First-principles data

Calculations on Ga3P2Sb [P3m1, No. 156] with PBEsol yield a density of states within about 0.2 eV of the Fermi level of 0.034 states/eV per atom. Calculations on the hafnium titanium oxide HfTi3O8 [P2/m, No. 10] ((001) biaxial strain, ε = -1.2%) with GFN1-xTB (tight binding) yield an energy relative to the unstrained cell of 2.064 meV/atom and a mean in-plane stress, positive in tension of -2.795 GPa. With r2SCAN, we obtain for SnSi5Ge5C [Pm, No. 6] (uniaxial [100] strain of +1%) a volume of 20.5 Å³ per atom. Calculations on the potassium sodium gallium arsenide K2NaGaAs2 [Ibam, No. 72] (-3% (001) biaxial strain, out-of-plane dimension fixed) with SCAN yield a mean electron mass of 0.77 electron masses.